Calculations on interstitial H near the interface of amorphous Al2O3 on amorphous InGaZn4O7 (2.2 Å into the amorphous InGaZn4O7 from interface 1, bonded to 1 O at charge +1, bonded to 2 Ga at charge -1) with TASK (remark: one site in one model; one charge is only metastable; the glass itself may hold the carrier; the same calculation in HSE06 missed its lab check) yield an ε(+1/-1) − E_VBM, a-InGaZn₄O₇ of 2.71 eV.